Task: estimate the HSE06 hybrid DFT result for Y₃ScC₂Se₂ in P3m1.
Answer: computed lowest direct bandgap 1.07 eV, computed E_g^SOC 0.33 eV and computed minimum direct band gap with spin-orbit coupling 1.07 eV

Q: What does r2SCAN meta-GGA give for LiEuTiO₄ in Pbcm?
A: The computed lowest direct bandgap is 0.09 eV.

Q: What does HSE06 hybrid DFT give for KHfO(AsO₄) in C2/c?
A: The computed lowest direct bandgap is 4.95 eV, the computed E_g^SOC is 4.94 eV and the computed minimum direct band gap with spin-orbit coupling is 4.94 eV.

Q: What does HSE06 hybrid DFT give for MgNiGe₂O₆ in P2₁/c?
A: The computed lowest direct bandgap is 4.20 eV.